Compound  Symmetry  Case  Functional  Total energy per atom referenced to zero strain [meV/atom]  Axial stress under uniaxial loading (tensile positive) [GPa]
AcSBr  #129  uniaxial strain ε = +2.4% along [001]  r2SCAN  4.300  1.774
Na2LiRhCl6  #146  uniaxial strain ε = +1.6% along [0001]  r2SCAN  0.376  0.320